First-principles data

1. Ge2SiCN4O2 [P1]: HSE06 hybrid DFT (remark: doubtful: it includes the strain energy of another functional's geometry) mixing energy relative to GeSiN2O and GeCN2O in the Cc structure 29.93 meV per atom